body-centered cubic W, (110) face, 8.9 Å film; GGA-PBEsol; surface energy γ: 3.59 J/m² [observed: W (Im-3m): mean surface energy 2.9 J/m²]
NbSiC2 (space group R3m), (11-20) face, 6.4 Å film; GGA-PBE; surface energy γ: 1.68 J/m²
Pt2GeSi (space group Pmma), (100) surface, 4.9 Å film; LDA (remark: doubtful: it includes the strain energy of another functional's geometry); surface energy γ: 0.91 J/m²
CuPt-ordered In0.5Ga0.5P, (11-20) face, 8.0 Å film; AM05 (remark: doubtful: it includes the strain energy of another functional's geometry); surface energy γ: 0.61 J/m²
w-AlN, (10-10) face, 10.8 Å film; PBE+D3 (remark: doubtful: it includes the strain energy of another functional's geometry); surface energy γ: 2.70 J/m²
AuIn2 (space group Fm-3m), (110) surface, 6.9 Å film; PET-OMat-S (machine-learned potential); surface energy γ: 0.50 J/m²
rhombohedral Al4C3 (space group R-3m), (11-20) face, 5.0 Å film; PBE+D3(BJ) (remark: doubtful: it includes the strain energy of another functional's geometry); surface energy γ: 2.34 J/m²
ZB InP, (110) face, 12.6 Å film; GGA-PBE; surface energy γ: 0.59 J/m² [observed: surface energy 0.86 J/m² (single crystal, (110) face, indentation bend fracture)]